r2SCAN run on grain-boundary N in fcc Cu (Σ19 symmetric tilt, (331) plane, [1-10] axis), areal solute density 1/1.11 nm⁻² (remark: only its sign was checked against measurements) finished: Rice-Wang change in the work of separation per solute atom (negative if embrittling) (solute at its most stable site on either fracture surface) = -0.39 eV, change in the work of separation per area (solute at its most stable site on either fracture surface) = -0.06 J/m²
harmonic transition-state theory on optB88-vdW//rev-vdW-DF2 run on reaction Mo(cyclo[CCHCHCHCH])(Cp)* → Mo(Cp)* + cyclo[CCHCHCHCH]* on Mo(111) (remark: the same calculation in rev-vdW-DF2 missed its lab check on barriers; an adsorbate's ring lies on the surface, and has nearly left its metal; the barrier may be far too high, as the path may not begin at the reactant's lowest pose) finished: log10 of the forward rate constant in s⁻¹ (200 °C) = 3.5, log10 of the forward rate constant in s⁻¹ (300 °C) = 5.1, log10 of the forward rate constant in s⁻¹ (400 °C) = 6.2